Simulation summary

formula; case; method; remark; result
reaction CHCHC* → C2H2* + C* on Si-terminated hexagonal MoSi2(10-11); -; harmonic transition-state theory on optB88-vdW//rev-vdW-DF2; "the same calculation in rev-vdW-DF2 missed its lab check on barriers; the saddle has no imaginary mode on a rigid slab; the barrier may be too low, as DFT didn't follow the whole path"; "log10 of the rate constant of the forward reaction in s⁻¹ at 200 °C -3.9; log10 of the rate constant of the forward reaction in s⁻¹ at 300 °C -0.8; log10 of the rate constant of the forward reaction in s⁻¹ at 400 °C 1.3; log10(k_rev/s⁻¹) at 300 °C, per site at unit coverages 0.7"
reaction CH3C(CH2)C(CH2)CH2* → CH2C(CH2)C(CH2)CH2* + H* on Ru/Si-terminated CsCl-type RuSi(110); -; harmonic transition-state theory on RPBE//rev-vdW-DF2; -; "log10 of the rate constant of the forward reaction in s⁻¹ at 200 °C 4.6; log10 of the rate constant of the forward reaction in s⁻¹ at 300 °C 6.0; log10 of the rate constant of the forward reaction in s⁻¹ at 400 °C 7.1; log10(k_rev/s⁻¹) at 300 °C, per site at unit coverages 9.7"
the reaction cyclo[CH2CH2CHCHCH]* → CpH* + H* on Si-terminated IrSi(011) (axes b < a < c); -; harmonic transition-state theory on r2SCAN+rVV10//rev-vdW-DF2; the same calculation in rev-vdW-DF2 missed its lab check on barriers; "log10 of the rate constant of the forward reaction in s⁻¹ at 200 °C 2.9; log10 of the rate constant of the forward reaction in s⁻¹ at 300 °C 4.7; log10 of the rate constant of the forward reaction in s⁻¹ at 400 °C 5.9; log10(k_rev/s⁻¹) at 300 °C, per site at unit coverages 3.1"
breakdown of CCHCHCHCH(C)O already adsorbed on ruthenium (10-11) into CHCHCHC* and CCHO*; -; harmonic transition-state theory on rev-vdW-DF2; this method missed its lab check on barriers; "log10 of the rate constant of the forward reaction in s⁻¹ at 200 °C 9.4; log10 of the rate constant of the forward reaction in s⁻¹ at 300 °C 10.2; log10 of the rate constant of the forward reaction in s⁻¹ at 400 °C 10.7; log10(k_rev/s⁻¹) at 300 °C, per site at unit coverages 0.3"
SiH3OC(CH3)(CHC(CH3)(O))* → SiH2OC(CH3)(CHC(CH3)(O))* + H* on Co/Si-terminated CoSi2(110); -; harmonic transition-state theory on rev-vdW-DF2; "this method missed its lab check on barriers; a lower, chelated state may have been missed; it probably has a faster way to split"; "log10 of the rate constant of the forward reaction in s⁻¹ at 200 °C 10.0; log10 of the rate constant of the forward reaction in s⁻¹ at 300 °C 10.4; log10 of the rate constant of the forward reaction in s⁻¹ at 400 °C 10.7"
the reaction SiClF* → SiCl* + F* on Si-terminated Mo5Si3(110); -; harmonic transition-state theory on rev-vdW-DF2; this method missed its lab check on barriers; "log10 of the rate constant of the forward reaction in s⁻¹ at 200 °C 3.3; log10 of the rate constant of the forward reaction in s⁻¹ at 300 °C 4.9; log10 of the rate constant of the forward reaction in s⁻¹ at 400 °C 6.0; log10(k_rev/s⁻¹) at 300 °C, per site at unit coverages 8.2"
the reaction NH3* + Cl* → NH2* + HCl* on Si-terminated TaSi2(10-12); -; harmonic transition-state theory on rev-vdW-DF2; this method missed its lab check on barriers; "log10 of the forward rate coefficient in s⁻¹ per surface site at 200 °C, for unit coverages of the reactants 1.1; log10 of the forward rate coefficient in s⁻¹ per surface site at 300 °C, for unit coverages of the reactants 3.3; log10 of the forward rate coefficient in s⁻¹ per surface site at 400 °C, for unit coverages of the reactants 4.8; log10(k_rev/s⁻¹) at 300 °C, per site at unit coverages 7.7"
the reaction HF* → F* + H* on Mo(110); -; harmonic transition-state theory on optB88-vdW//rev-vdW-DF2; the same calculation in rev-vdW-DF2 missed its lab check on barriers; "log10 of the rate constant of the forward reaction in s⁻¹ at 200 °C 12.1; log10 of the rate constant of the forward reaction in s⁻¹ at 300 °C 12.1; log10 of the rate constant of the forward reaction in s⁻¹ at 400 °C 12.1; log10(k_rev/s⁻¹) at 300 °C, per site at unit coverages -2.1; base-10 logarithm of the reactive sticking coefficient at 300 °C -0.1"
reaction H2* + F* → HF* + H* on Al-terminated γ-TiAl(110); -; harmonic transition-state theory on RPBE//rev-vdW-DF2; only an estimate, as no saddle converged; "log10 of the forward rate coefficient in s⁻¹ per surface site at 200 °C, for unit coverages of the reactants -1.9; log10 of the forward rate coefficient in s⁻¹ per surface site at 300 °C, for unit coverages of the reactants 0.4; log10 of the forward rate coefficient in s⁻¹ per surface site at 400 °C, for unit coverages of the reactants 2.0; log10(k_rev/s⁻¹) at 300 °C, per site at unit coverages 7.9"
splitting of chemisorbed WOI4 into adsorbed WI4 and an oxygen adatom on Si-terminated WSi2(112) with the tetragonal structure; -; harmonic transition-state theory on RPBE//rev-vdW-DF2; "the surface itself rearranges; only an estimate, as no saddle converged"; "log10 of the rate constant of the forward reaction in s⁻¹ at 200 °C 0.7; log10 of the rate constant of the forward reaction in s⁻¹ at 300 °C 2.7; log10 of the rate constant of the forward reaction in s⁻¹ at 400 °C 4.2; log10(k_rev/s⁻¹) at 300 °C, per site at unit coverages 3.3; base-10 logarithm of the reactive sticking coefficient at 300 °C -0.2"
Al/Ni-terminated NiAl(110): Al(Me-amd)I2* -> AlI2* + Me-amd*; Me-amd: N,N'-dimethylacetamidinate; harmonic transition-state theory on RPBE//rev-vdW-DF2; the reactant is unbound in this method, so this means little; "log10 of the rate constant of the forward reaction in s⁻¹ at 200 °C 8.0; log10 of the rate constant of the forward reaction in s⁻¹ at 300 °C 8.8; log10 of the rate constant of the forward reaction in s⁻¹ at 400 °C 9.4"
surface reaction AlHF_ads → AlH_ads + F_ads on single-crystal Rh(111); -; harmonic transition-state theory on optB88-vdW//rev-vdW-DF2; "the same calculation in rev-vdW-DF2 missed its lab check on barriers; a bond is so stretched that an adsorbate may be little more than its pieces"; "log10 of the rate constant of the forward reaction in s⁻¹ at 200 °C -11.5; log10 of the rate constant of the forward reaction in s⁻¹ at 300 °C -7.3; log10 of the rate constant of the forward reaction in s⁻¹ at 400 °C -4.3"
surface reaction CH3_ads → CH2_ads + H_ads on single-crystal Ni(111); -; harmonic transition-state theory on optB88-vdW//rev-vdW-DF2; the same calculation in rev-vdW-DF2 missed its lab check on barriers; "log10 of the rate constant of the forward reaction in s⁻¹ at 200 °C 7.1; log10 of the rate constant of the forward reaction in s⁻¹ at 300 °C 8.2; log10 of the rate constant of the forward reaction in s⁻¹ at 400 °C 9.0; log10(k_rev/s⁻¹) at 300 °C, per site at unit coverages 8.0"
surface reaction H2O* + F* ⟶ HF* + OH* on the Ir(211) slab; -; harmonic transition-state theory on optB88-vdW//rev-vdW-DF2; "the same calculation in rev-vdW-DF2 missed its lab check on barriers; the saddle is mainly another motion than the bond's breaking"; "log10 of the forward rate coefficient in s⁻¹ per surface site at 200 °C, for unit coverages of the reactants 8.4; log10 of the forward rate coefficient in s⁻¹ per surface site at 300 °C, for unit coverages of the reactants 8.8; log10 of the forward rate coefficient in s⁻¹ per surface site at 400 °C, for unit coverages of the reactants 9.1; log10(k_rev/s⁻¹) at 300 °C, per site at unit coverages 9.6"
surface reaction CH2C* + O* ⟶ CHC* + OH* on the Co(0001) slab; -; harmonic transition-state theory on rev-vdW-DF2; this method missed its lab check on barriers; "log10 of the forward rate coefficient in s⁻¹ per surface site at 200 °C, for unit coverages of the reactants 0.1; log10 of the forward rate coefficient in s⁻¹ per surface site at 300 °C, for unit coverages of the reactants 2.4; log10 of the forward rate coefficient in s⁻¹ per surface site at 400 °C, for unit coverages of the reactants 4.0; log10(k_rev/s⁻¹) at 300 °C, per site at unit coverages 2.9"
reaction Al(acac)(CH3)2* → Al(acac)(CH3)* + CH3* on Al/Co-terminated CoAl(110); acac: acetylacetonate; harmonic transition-state theory on r2SCAN+rVV10//rev-vdW-DF2; "the same calculation in rev-vdW-DF2 missed its lab check on barriers; the program warned about an electronic state; the slab's lower magnetic state isn't used"; "log10 of the rate constant of the forward reaction in s⁻¹ at 200 °C 9.7; log10 of the rate constant of the forward reaction in s⁻¹ at 300 °C 10.4; log10 of the rate constant of the forward reaction in s⁻¹ at 400 °C 10.9; log10(k_rev/s⁻¹) at 300 °C, per site at unit coverages 6.1; base-10 logarithm of the reactive sticking coefficient at 300 °C 0.0"